Calculated properties

| Crystal | Space group | Method | ΔE_f [eV per atom] |
|---|---|---|---|
| VAlO₄ | Cmm2 | r²SCAN+U | -2.7 |
| NaAu2Tl | Cmcm | r2SCAN | -0.2 |
| W₃Nb | R3̄m | r2SCAN | -0.1 |
| W₇Te₆S₈ | P6̄ | HSE06+D3 | -0.5 |
| Al₄LaNaSi₄ | P4/mmm | r2SCAN | -0.2 |
| Al₂GaBO₆ | Pna2₁ | r2SCAN | -2.8 |
| LaPa7O19 | P-6c2 | r2SCAN | -3.8 |
| AgMgP | F4̄3m | HSEsol | -0.4 |
| Cu5PdIrTe7 | R3m | r²SCAN+rVV10 | -0.1 |
| MnMgF₄ | P2₁/c | r²SCAN+U | -3.4 |
| Ti₂La₃Ge₄N₁₁ | Pc | r2SCAN | -1.0 |
| WB3As5 | P63mc | r2SCAN | -0.1 |